* CuCoSe2 [P-4m2]: DFT (LDA) (remark: not the ground state) net magnetic moment 0.5 μB per atom
* Li3MoO3Br3 [R3]: WC (remark: doubtful) hole mass (harmonic mean over directions) 0.736 m_e
* Li2BeSiTe4 [P1], +4.5% biaxial strain in the (001) plane, other dimensions held: mTASK calculated band gap 1.7 eV
* Ti-Ag compound Ti2Ag [I4/mmm], -2.25% uniaxial strain along [001], other dimensions held: DFT (PBEsol) density of states within about 0.2 eV of the Fermi level 0.637 states/eV per atom, mean Fermi velocity 3.471 10⁵ m/s